Computed values

Q: What does r2SCAN+rVV10 give for a surface Si atom (bonded to 3 O and N; 1.5 Å below the surface's top heavy atom; one of 4 alike) of NH2-terminated α-cristobalite SiO2(101) (4.9 NH2/nm²) (remark: one of several forms of this termination; the surface is metastable, as it has a lower form)?
A: The Si-O bond length (min) is 1.62 Å, the maximum Si–O bond length is 1.63 Å and the bond distance R(Si–N) is 1.71 Å.